First-principles data

| Formula | Case | Method | Remark | G(reactant complex) − G(separated reactants) at 25 °C [kJ/mol] | G(TS1) − ΣG(isolated reactants) at 25 °C (Ge–F bond formation and 2 H transfers) [kJ/mol] | Free energy of intermediate 1 (adduct) at 25 °C with respect to the separated reactants [kJ/mol] | Gibbs free energy of the second transition state (H transfer) relative to the separated reactants at 25 °C [kJ/mol] | Gibbs free energy of the second intermediate (adduct) relative to the separated reactants at 25 °C [kJ/mol] | Gibbs energy ΔG of the Ge–O bond-breaking transition state TS3 at 25 °C referenced to infinitely separated reactants [kJ/mol] |
|---|---|---|---|---|---|---|---|---|---|
| the aqueous cleavage of the Ge-O bond of GeCl(OH)2-OGeH3 (a cluster model of GeO2) by HF | 3 further explicit waters, etchant at 1 mol/L, associative path | ωB97M-V/C-PCM//B3LYP-D4 | this method missed its lab check | 29.0 | 35.0 | 16.4 | 15.8 | 8.1 | 29.2 |